compound, symmetry, case, theory, remark, result, expt.
LiBi4Nb3O14, C2/c, -, GGA-PBEsol, -, lowest ω_opt(Γ) (< 0 if imaginary) 44.72 cm^-1; ⟨ε∞⟩ 6.529; directionally averaged long-wavelength refractive index 2.555, -
NbMoSi, Pnma, at 15 GPa, OFR2, -, calculated Eg 0.00 eV, -
cubic ScB12, -, at 1.5 GPa, WC, -, electronic density of states near the Fermi level (within about 0.4 eV) 0.080 states/eV per atom, -
SnGe7SeTe7, Cm, -, PET-OMat-S (machine-learned potential), -, average volume per atom 28.6 Å³/atom, -
intermetallic Rh7Ag, Fm-3m, under biaxial strain of -1.2% in the (001) plane, GGA-PBEsol, -, average volume per atom 13.7 Å³/atom, -
intermetallic CoNi5, C2/m, under biaxial strain of +1% in the (001) plane, PBEsol+DMFT, -, maximum dynamically screened moment of a d shell in the paramagnetic state 1.319 μB; largest instantaneous d-electron local moment 1.769 μB; quasiparticle mass enhancement 2.592, -
niobium vanadium carbide (NbV5C4), P4/m, -, GFN1-xTB (tight binding), doubtful: it relaxed to a cell whose proportions differ from the given one's by over 8%, average volume per atom 9.0 Å³/atom, -
HfTiSSe3, Pm, strained +3% in shear between [010] and [100], rev-vdW-DF2, -, electronic density of states near the Fermi level (within about 0.2 eV) 0.182 states/eV per atom; strain energy 0.884 meV per atom; τ 0.411 GPa, -
strontium lanthanum niobium oxide (Sr2LaNbO6), C2/m, -, HSE06 hybrid DFT, -, calculated Eg 4.68 eV, -
C4H4TlI3N2, P-1, -1.5% uniaxial deformation along [010], HSE06+D3(BJ), -, calculated direct band gap 2.940 eV, -
intermetallic MgPtGa, I4mm, -, GGA-PBEsol, -, reflectivity at 589 nm 51.56 %; refractive index at 589 nm 3.402; 589 nm extinction coefficient 2.952; 193 nm extinction coefficient 2.242, -
SnSi5C6, R3, -3% uniaxial strain along [0001], r2SCAN+rVV10, -, electron effective mass m* 0.33 m0, -
tantalum niobium arsenide (TaNbAs2), Cm, -, GGA-PBEsol, -, average volume per atom 17.3 Å³/atom, -
tetragonal SrSnO3, I4/mcm, -1.2% uniaxial deformation along [110], HSE06+BSE, -, reflectivity at 589 nm 11.61 %; refractive index at 589 nm 2.034, -
cesium potassium sodium antimonide (CsKNaSb), P-3m1, -, GGA-PBEsol, -, ΔEf -0.43 eV/atom, -
C2H12F6N6Ti, C2/m, at 8 GPa, HSE06+D3(BJ), -, calculated Eg 4.31 eV, -
CO2, Pbcn, at 3 GPa, HSE06+D3, -, a 4.519 Å; unit-cell parameter b 5.959 Å; cell length c 5.539 Å; ρ 1.960 g/cm^3; nearest-neighbor distance averaged over all atoms 1.160 Å; min. C–1NN distance 1.160 Å, "CO2 (solid, Pa-3) at ambient pressure: density = 1.54 g/cm³ (194.7 K, initial density of shock-experiment sample)"
intermetallic BaIrGa2, Cmmm, -, DFT-LDA, doubtful: it includes the strain energy of another functional's geometry, ΔEf -0.45 eV/atom, -
zinc mercury telluride (Zn5HgTe6), P1, -, HSE06 hybrid DFT, -, strong optical absorption onset E_onset at 10 μm⁻¹ 2.171 eV; reflectivity at 589 nm 38.19 %; refractive index at 589 nm 4.203; 589 nm extinction coefficient 0.354; refractive index at 193 nm 1.433; 193 nm extinction coefficient 2.342, -
SrZrN2, I-42d, at 6 GPa, GGA-PBEsol, -, electron effective mass m* 0.70 m0, -
Na6AsPS8, Pm, +1% uniaxial deformation along [001], r2SCAN meta-GGA, doubtful, direction-averaged hole mass mh (harmonic mean) 5.054 m0, -
Sr3Ga2O6, R-3c, -, SevenNet-0+D3(BJ) (machine-learned potential), -, average volume per atom 15.6 Å³/atom, -
Mg2AsN3, Cmc21, -, r2SCAN meta-GGA, doubtful: two programs disagree under PBEsol, ΔEf -0.71 eV/atom, -
AgCNSe, Pnnm, -, GGA-PBEsol, -, ΔEf 0.36 eV/atom, -